crystal  system  method  remark  result
the reaction Ti(CH3)Cl* → Ti(CH3)* + Cl* on Si/Ti-terminated C54-TiSi2(131) (axes a < b < c)  -  harmonic transition-state theory on r2SCAN+rVV10//rev-vdW-DF2  the same calculation in rev-vdW-DF2 missed its lab check on barriers  log10(k_1/s⁻¹), forward step, T = 200 °C -2.6; log10(k_1/s⁻¹), forward step, T = 300 °C 0.1; log10(k_1/s⁻¹), forward step, T = 400 °C 2.0; base-10 logarithm of the per-site reverse rate constant in s⁻¹ at 300 °C and unit coverages 8.7
the reaction AlH3(N(CH3)3)* → AlH2(N(CH3)3)* + H* on Al-terminated Al3Ta(110) precovered with 7.2 CH3 per nm²  1.4 nm² cell  harmonic transition-state theory on optB88-vdW//rev-vdW-DF2  the same calculation in rev-vdW-DF2 missed its lab check on clean surfaces' barriers; an adsorbed state may be short-lived; the layer has a lower arrangement that the search missed; only an estimate, as no saddle converged; may be too fast, as any rise to the separated fragments isn't counted  log10(k_1/s⁻¹), forward step, T = 200 °C 11.7; log10(k_1/s⁻¹), forward step, T = 300 °C 11.9; log10(k_1/s⁻¹), forward step, T = 400 °C 12.0
*AlCl3 → *AlCl2 + *Cl on AlCl*-precovered Ir(111), 4.8 AlCl* nm⁻²  in-plane cell area 1.03 nm²  harmonic transition-state theory on optB88-vdW//rev-vdW-DF2  the same calculation in rev-vdW-DF2 missed its lab check on clean surfaces' barriers; an adsorbed state may be short-lived  log10(k_1/s⁻¹), forward step, T = 200 °C 9.0; log10(k_1/s⁻¹), forward step, T = 300 °C 9.7; log10(k_1/s⁻¹), forward step, T = 400 °C 10.1
reaction Ru(CH2CHCHCH2)(PhEt)* → Ru(cyclo[C(CHCH3)CHCHCHCHCH])(CH2CHCHCH2)* + H* on Ru(0001)  PhEt: ethylbenzene  harmonic transition-state theory on RPBE//rev-vdW-DF2  a bond is so stretched that an adsorbate may be little more than its pieces; the barrier may be far too high, as the path may not begin at the reactant's lowest pose  log10(k_1/s⁻¹), forward step, T = 200 °C 3.9; log10(k_1/s⁻¹), forward step, T = 300 °C 5.4; log10(k_1/s⁻¹), forward step, T = 400 °C 6.5
H2O* → OH* + H* on EtCp-precovered Mo(110) (2.3 EtCp/nm²)  in-plane cell area 1.75 nm²  harmonic transition-state theory on RPBE//rev-vdW-DF2  the reactant is unbound in this method, so this means little  log10(k_1/s⁻¹), forward step, T = 200 °C 10.7; log10(k_1/s⁻¹), forward step, T = 300 °C 11.1; log10(k_1/s⁻¹), forward step, T = 400 °C 11.4
reaction Ta(NH2)Cp2* + H* → Ta(NH2)(Cp)* + CpH* on N-terminated ε-TaN(10-11)  -  harmonic transition-state theory on optB88-vdW//rev-vdW-DF2  the same calculation in rev-vdW-DF2 missed its lab check on barriers; only an estimate, as no saddle converged  200 °C forward rate constant per site at unit coverages, log10(k/s⁻¹) -6.3; 300 °C forward rate constant per site at unit coverages, log10(k/s⁻¹) -2.9; 400 °C forward rate constant per site at unit coverages, log10(k/s⁻¹) -0.5; base-10 logarithm of the per-site reverse rate constant in s⁻¹ at 300 °C and unit coverages -4.5
elementary step TaCl5* → TaCl4* + Cl* on the Si-terminated (10-12) surface of TaSi2 at a preadsorbed Si coverage of 11.8 nm⁻²  in-plane cell area 1.53 nm²  harmonic transition-state theory on optB88-vdW//rev-vdW-DF2  the same calculation in rev-vdW-DF2 missed its lab check on clean surfaces' barriers; a ligand has nearly left the adsorbed molecule; may be too fast, as any rise to the separated fragments isn't counted  log10(k_1/s⁻¹), forward step, T = 200 °C 12.1; log10(k_1/s⁻¹), forward step, T = 300 °C 12.2; log10(k_1/s⁻¹), forward step, T = 400 °C 12.2
MoOCl4* dissociation into MoCl4* and O* on Si-terminated Mo3Si(110) with 5.2 preadsorbed I atoms per nm²  in-plane cell area 1.35 nm²  harmonic transition-state theory on r2SCAN+rVV10//rev-vdW-DF2  the same calculation in rev-vdW-DF2 missed its lab check on clean surfaces' barriers; the layer rearranges into a higher form than its reference, and a lower one may exist; may be too fast, as any rise to the separated fragments isn't counted  log10(k_1/s⁻¹), forward step, T = 200 °C -4.5; log10(k_1/s⁻¹), forward step, T = 300 °C -1.6; log10(k_1/s⁻¹), forward step, T = 400 °C 0.4; log10 of the probability of reaction per impinging gas molecule at 300 °C, provided the layer does not block it 0.0
SiH2I2* → SiHI2* + H* on the Si-terminated tetragonal MoSi2(112) surface with 1.8 C6H6/nm² preadsorbed  in-plane cell area 1.65 nm²  harmonic transition-state theory on RPBE//rev-vdW-DF2  the reactant is unbound in this method, so this means little  log10(k_1/s⁻¹), forward step, T = 200 °C 8.7; log10(k_1/s⁻¹), forward step, T = 300 °C 9.3; log10(k_1/s⁻¹), forward step, T = 400 °C 9.8
reaction RuCl4* + Si* → RuCl3* + SiCl* on Ru/Si-terminated CsCl-type RuSi(110) precovered with 14.4 Si per nm²  in-plane cell area 0.97 nm²  harmonic transition-state theory on RPBE//rev-vdW-DF2  the surface itself rearranges; an adsorbed state may be short-lived; only an estimate, as no saddle converged  200 °C forward rate constant per site at unit coverages, log10(k/s⁻¹) -9.4; 300 °C forward rate constant per site at unit coverages, log10(k/s⁻¹) -5.2; 400 °C forward rate constant per site at unit coverages, log10(k/s⁻¹) -2.3
cyclo[CCCH2CHCHCHCHCH]_ads → cyclo[CCCH2CHCCHCHCH]_ads + H_ads at the rhodium (100) surface  -  harmonic transition-state theory on RPBE//rev-vdW-DF2  -  log10(k_1/s⁻¹), forward step, T = 200 °C 7.9; log10(k_1/s⁻¹), forward step, T = 300 °C 8.8; log10(k_1/s⁻¹), forward step, T = 400 °C 9.4; base-10 logarithm of the per-site reverse rate constant in s⁻¹ at 300 °C and unit coverages 8.4
reaction step from WF6* and Si(CH3)3* to WF5* and SiF(CH3)3* on the W(110) facet  -  harmonic transition-state theory on rev-vdW-DF2  this method missed its lab check on barriers; an adsorbed state has a lower form, perhaps behind a barrier; the path may rise further; a lower path, on which other bonds change too, may exist; only an estimate, as no saddle converged; further bonds break past the saddle  200 °C forward rate constant per site at unit coverages, log10(k/s⁻¹) 6.1; 300 °C forward rate constant per site at unit coverages, log10(k/s⁻¹) 7.3; 400 °C forward rate constant per site at unit coverages, log10(k/s⁻¹) 8.2
the reaction CH3NH2* → CH2NH2* + H* on Pt(111)  -  harmonic transition-state theory on r2SCAN+rVV10//rev-vdW-DF2  the same calculation in rev-vdW-DF2 missed its lab check on barriers  log10(k_1/s⁻¹), forward step, T = 200 °C 2.9; log10(k_1/s⁻¹), forward step, T = 300 °C 4.5; log10(k_1/s⁻¹), forward step, T = 400 °C 5.7; base-10 logarithm of the per-site reverse rate constant in s⁻¹ at 300 °C and unit coverages 2.3; log₁₀ of the surface reaction probability per collision from the gas phase at 300 °C 0.0
the reaction Hf(NH3)F3* → Hf(NH3)F2* + F* on Hf/N-terminated HfN(100)  -  harmonic transition-state theory on r2SCAN+rVV10//rev-vdW-DF2  the same calculation in rev-vdW-DF2 missed its lab check on barriers  log10(k_1/s⁻¹), forward step, T = 200 °C 4.2; log10(k_1/s⁻¹), forward step, T = 300 °C 5.6; log10(k_1/s⁻¹), forward step, T = 400 °C 6.5; base-10 logarithm of the per-site reverse rate constant in s⁻¹ at 300 °C and unit coverages 4.7
dissociation of adsorbed CH3CHCHC into adsorbed CH3CCHC and H on the Co/Si-terminated CoSi2(110) surface  -  harmonic transition-state theory on r2SCAN+rVV10//rev-vdW-DF2  the same calculation in rev-vdW-DF2 missed its lab check on barriers  log10(k_1/s⁻¹), forward step, T = 200 °C 7.8; log10(k_1/s⁻¹), forward step, T = 300 °C 8.7; log10(k_1/s⁻¹), forward step, T = 400 °C 9.3; base-10 logarithm of the per-site reverse rate constant in s⁻¹ at 300 °C and unit coverages 9.0
dissociation of adsorbed SiHCl3 into SiCl3* and H* on Ni-terminated δ-Ni2Si(100) (lattice parameters b < a < c) bearing 5.7 Cl atoms per nm²  in-plane cell area 1.05 nm²  harmonic transition-state theory on optB88-vdW//rev-vdW-DF2  the same calculation in rev-vdW-DF2 missed its lab check on clean surfaces' barriers; may be too fast, as any rise to the separated fragments isn't counted  log10(k_1/s⁻¹), forward step, T = 200 °C 11.2; log10(k_1/s⁻¹), forward step, T = 300 °C 11.5; log10(k_1/s⁻¹), forward step, T = 400 °C 11.8; log10 of the probability of reaction per impinging gas molecule at 300 °C, provided the layer does not block it 0.0
reaction AlH3F* → AlH3* + F* on Al-terminated D023-ZrAl3(110)  -  harmonic transition-state theory on optB88-vdW//rev-vdW-DF2  the same calculation in rev-vdW-DF2 missed its lab check on barriers  log10(k_1/s⁻¹), forward step, T = 200 °C 11.2; log10(k_1/s⁻¹), forward step, T = 300 °C 11.5; log10(k_1/s⁻¹), forward step, T = 400 °C 11.7; base-10 logarithm of the per-site reverse rate constant in s⁻¹ at 300 °C and unit coverages 9.5
H-transfer step from adsorbed HCOOH to the Co(0001) surface, HCOOH* → COOH* + H*  -  harmonic transition-state theory on r2SCAN+rVV10//rev-vdW-DF2  the same calculation in rev-vdW-DF2 missed its lab check on barriers; the barrier may be far too high, as the path may not begin at the reactant's lowest pose; the saddle is mainly another motion than the bond's breaking  log10(k_1/s⁻¹), forward step, T = 200 °C 9.5; log10(k_1/s⁻¹), forward step, T = 300 °C 9.9; log10(k_1/s⁻¹), forward step, T = 400 °C 10.2; base-10 logarithm of the per-site reverse rate constant in s⁻¹ at 300 °C and unit coverages 5.0; log₁₀ of the surface reaction probability per collision from the gas phase at 300 °C -0.2
the reaction Ni(CH2CHCH2)2* → Ni(CH2CHCH2)(CH2CHCH)* + H* on Al-terminated NiAl(100)  -  harmonic transition-state theory on rev-vdW-DF2  this method missed its lab check on barriers  log10(k_1/s⁻¹), forward step, T = 200 °C 6.8; log10(k_1/s⁻¹), forward step, T = 300 °C 7.9; log10(k_1/s⁻¹), forward step, T = 400 °C 8.8; base-10 logarithm of the per-site reverse rate constant in s⁻¹ at 300 °C and unit coverages 0.3; log₁₀ of the surface reaction probability per collision from the gas phase at 300 °C 0.0
reaction cyclo[CH(Si)CHCHCHCH]* → (Cp)* + Si* on Si-terminated HfSi(210) (axes b < c < a)  -  harmonic transition-state theory on r2SCAN+rVV10//rev-vdW-DF2  the same calculation in rev-vdW-DF2 missed its lab check on barriers; the barrier may be too low, as DFT didn't follow the whole path  log10(k_1/s⁻¹), forward step, T = 200 °C 10.3; log10(k_1/s⁻¹), forward step, T = 300 °C 10.8; log10(k_1/s⁻¹), forward step, T = 400 °C 11.2; base-10 logarithm of the per-site reverse rate constant in s⁻¹ at 300 °C and unit coverages 3.1
fragmentation of adsorbed CH3OH into CH3 and OH adspecies on Al-terminated Ni2Al3(10-11)  -  harmonic transition-state theory on r2SCAN+rVV10//rev-vdW-DF2  the same calculation in rev-vdW-DF2 missed its lab check on barriers  log10(k_1/s⁻¹), forward step, T = 200 °C 5.2; log10(k_1/s⁻¹), forward step, T = 300 °C 6.7; log10(k_1/s⁻¹), forward step, T = 400 °C 7.9; base-10 logarithm of the per-site reverse rate constant in s⁻¹ at 300 °C and unit coverages -15.0; log₁₀ of the surface reaction probability per collision from the gas phase at 300 °C -0.8
reaction Ru(acac)2(CO)2* → Ru(acac)(CO)2* + acac* on Al-terminated RuAl(100) precovered with 1.9 acac per nm²  1.61 nm² cell, acac: acetylacetonate  harmonic transition-state theory on rev-vdW-DF2  this method missed its lab check on clean surfaces' barriers; an adsorbed state may be short-lived; the barrier may be far too high, as the path may not begin at the reactant's lowest pose; may be too fast, as any rise to the separated fragments isn't counted  log10(k_1/s⁻¹), forward step, T = 200 °C -2.3; log10(k_1/s⁻¹), forward step, T = 300 °C 0.5; log10(k_1/s⁻¹), forward step, T = 400 °C 2.5
the reaction Ni(iPr-dad)2* → Ni(CH3CH(CH3)NCHCHNC(CH3)CH3)(iPr-dad)* + H* on Ni/Si-terminated NiSi(010) (axes b < a < c)  iPr-dad: 1,4-diisopropyl-1,4-diazabutadiene  harmonic transition-state theory on optB88-vdW//rev-vdW-DF2  the same calculation in rev-vdW-DF2 missed its lab check on barriers  log10(k_1/s⁻¹), forward step, T = 200 °C 3.0; log10(k_1/s⁻¹), forward step, T = 300 °C 4.8; log10(k_1/s⁻¹), forward step, T = 400 °C 6.1; base-10 logarithm of the per-site reverse rate constant in s⁻¹ at 300 °C and unit coverages -2.4; log₁₀ of the surface reaction probability per collision from the gas phase at 300 °C 0.0
reaction Al(acac)Cl* → Al(acac)* + Cl* on Al/Cu-terminated θ-CuAl2(101)  acac: acetylacetonate  harmonic transition-state theory on rev-vdW-DF2  this method missed its lab check on barriers  log10(k_1/s⁻¹), forward step, T = 200 °C 7.3; log10(k_1/s⁻¹), forward step, T = 300 °C 8.5; log10(k_1/s⁻¹), forward step, T = 400 °C 9.4